Simulation summary

Formula  Symmetry  Functional  Remark  Energy of mixing ΔE_mix (reference states: Ti₄NbN₅ and Ti₄WN₅, both in space group I4/mmm) [meV per atom]
Ti8NbWN10  Cmmm  PBEsol  doubtful: the cell and its end members may not have kept one structure  -1.847